We ran PBEsol ΔSCF on r2SCAN+rVV10 geometries on an O atom (bonded to Mo, and to Zn of the surface; one of 2 alike) of intact adsorbed MoO2Cl2 on fluorinated wurtzite ZnO(10-10) slab, 11.9 F per nm² (coverage 0.75 per nm²) (remark: not checked against measurements; the surface is metastable, as it has a lower form; partly dissociated, with a bond stretched by over 18%; at best metastable, as a reacted form is lower; a bond of the surface opens) and found that its O 1s core-level shift (CLS) from the line of O bound to Mo in gas-phase MoO$_2$Cl$_2$ is -1.00 eV.